Calculated properties

1. Ca2SnTe3 (space group P-3m1): MVS electron effective mass 0.41 m_e
2. BiNbO4 (space group No. 141): LDA electron effective mass 0.48 m_e
3. BP (space group No. 194): r²SCAN+rVV10 electron effective mass 0.43 m_e; vs measured: BP (zincblende, F-43m): electron mass 0.67 m_e (300 K)
4. C6H5I2N (space group No. 19), -1% biaxial strain in the (010) plane: r²SCAN+D3(BJ)-ATM (remark: doubtful) electron effective mass 2.07 m_e
5. LiS (space group No. 194): r2SCAN electron effective mass 0.54 m_e
6. Cd4Pb3S6Se (space group No. 160): PBEsol electron effective mass 0.70 m_e
7. Pb3Nb2O8 (space group No. 166): MS2 electron effective mass 1.57 m_e
8. Sr4CaTe5 (space group No. 166): PBEsol electron effective mass 0.33 m_e